Computed values

Q: What does rev-vdW-DF2 give for cubic CS$_{2}$ (carbon disulphide) in #205?
A: The average electron effective mass is 2.07 m₀.

Q: What does PBEsol give for layered LiCrO2 in R-3m (remark: not the ground state)?
A: The average electron effective mass is 1.15 m₀.

Task: estimate the PBEsol result for double perovskite tricalcium tungstate (+1.2% uniaxial strain along [100]).
Answer: average electron effective mass 1.08 m₀

Q: What does SG4 give for trigonal La$_{2}$NOCl in #156?
A: The average electron effective mass is 0.67 m₀.

Task: estimate the HLE16 result for tetragonal Pb$_{3}$MgS$_{4}$ in #123 (+2% biaxial strain in the (001) plane).
Answer: average electron effective mass 0.27 m₀

Q: What does HSE06 give for triclinic MgGaInSe$_{2}$STe in #1?
A: The average electron effective mass is 0.20 m₀.

Task: estimate the r²SCAN+D3(BJ)-ATM result for tetragonal Sn$_{2}$HfO$_{4}$ in #135.
Answer: average electron effective mass 0.46 m₀

Q: What does PBEsol give for tetragonal AgCuBi$_{2}$O$_{2}$Se$_{2}$ in #115 (remark: doubtful: the gap is so narrow that the bands may be inverted)?
A: The average electron effective mass is 0.15 m₀.

Q: What does r²SCAN give for CsNa2VO4 in I-42m?
A: The average electron effective mass is 1.91 m₀.

Task: estimate the TPSS result for orthorhombic BaPbHf$_{2}$O$_{6}$ in #25.
Answer: average electron effective mass 0.92 m₀

Q: What does rVV10 give for C5FeO5 in C2/c (at 0.5 GPa)?
A: The average electron effective mass is 4.51 m₀.

Q: What does rVV10 give for orthorhombic C$_{4}$H$_{11}$NO$_{2}$S in #31 (+1.12% shear strain between [100] and [001])?
A: The average electron effective mass is 0.98 m₀.